Computed values

[DFT-r2SCAN] Ru (Fm-3m), under a constant hydrostatic pressure of 4 GPa, in tension along [111], other stresses relaxed, stress and strain counted from the hydrostatic state (remark: past the first instability in r2SCAN): transverse strain ε⊥ orthogonal to [1-10] and the load under an applied tensile strain of 20% = -2.7 %, transverse strain ε⊥ orthogonal to [1-10] and the load under an applied tensile strain of 22.5% = -3.0 %, transverse strain ε⊥ orthogonal to [1-10] and the load under an applied tensile strain of 25% = -3.4 %
[DFT-r2SCAN] CoAl (Pm-3m), in compression along [100], other stresses relaxed (remark: run without spin, though a magnetic state lies lower at the highest stress): ε_trans (⊥ load, ⊥ [010]) at ε_axial = −0.8% = 0.2 %, ε_trans (⊥ load, ⊥ [010]) at ε_axial = −2% = 0.5 %, ε_trans (⊥ load, ⊥ [010]) at ε_axial = −4% = 1.1 %, ε_trans (⊥ load, ⊥ [010]) at ε_axial = −6% = 1.6 %